First-principles data

[PBEsol0] In3GaP2As2 [Cmm2, orthorhombic] (remark: doubtful: it includes the strain energy of another functional's geometry): energy per atom referenced to the Amm2 atomic arrangement = -6.989 meV per atom